{"compound": "MgZr3Fe8", "space_group": "R3m", "method": "r2SCAN", "magnetization M [μ_B/atom]": 1.20}
{"compound": "MnGa", "space_group": "I4_1/amd", "method": "PBEsol", "magnetization M [μ_B/atom]": 1.40}
{"compound": "rock-salt TiC", "space_group": "Fm-3m", "method": "r2SCAN", "magnetization M [μ_B/atom]": 0.00}
{"compound": "Mn3Pd7", "space_group": "I4/mmm", "method": "r2SCAN", "remark": "the magnetic order is undecided", "magnetization M [μ_B/atom]": 0.00}